DFT results

Calculations on rhombohedral SnZrS2 in R-3m, no. 166 (at p = 2 GPa) with DFT-PBEsol yield a ΔV/V_0 of -3.610 %. Calculations on orthorhombic tin monoxide in Pmn2_1, no. 31 (+2% uniaxial strain parallel to [001]) with PBE+D3(BJ) yield a calculated lowest direct band-gap energy E_dir of 1.888 eV. In experiments on unstrained SnO (P4/nmm), the smallest direct gap is 2.27 eV. With PET-MAD-S 1.6 (machine-learned potential), we obtain for trigonal GaAlNSb in P3m1, no. 156 a volume of 19 A^3/atom. With DFT-PBE, we obtain for tetragonal PrTiO2S in P4/mmm, no. 123 (remark: not the ground state) a magnetic moment per atom of 0.5 μ_B/atom.